Computed values

crystal & space group & system & theory & result \\
\hline
LuYO3 & P3m1 & under +1% of biaxial strain in the (0001) plane & DFT-PBEsol & cell parameter a 3.619 angstrom; unit-cell parameter c 5.653 angstrom \\
LaCoAl4 & Pmma & (001) surface, 20.8 Å film & DFT-PBEsol & mean nearest-neighbor separation 2.538 angstrom; height difference between the highest and lowest nuclei in the film 19.08 angstrom; shortest interatomic contact 2.281 angstrom \\